Calculated properties

amorphous Ga-Zn oxide (Ga:Zn = 1:5), Zn atom (bonded to 4 O; to 5 O without the defect; 3.90 Å from the defect) at interstitial H (charge -1; as a hydroxyl; nearest metals Zn at 2.3 Å, Zn at 2.4 Å, Zn at 2.5 Å, Ga at 2.5 Å and Zn at 2.7 Å) by DFT (r2SCAN) (remark: not checked against measurements; a learned potential made the glass; metals trap two of the electrons, and in HSE06 such forms are almost never as stable as charge +1; includes a lasting rearrangement of the glass; without the cell's charged background, about 0.2 eV higher per unit of positive charge; with the core hole its sign may differ) → initial-state chemical shift of the Zn 1s binding energy from its mean in the defect-free film 0.61 eV, initial-state contribution to the Zn 1s binding energy shift, referenced to the same atom with no defect present 0.60 eV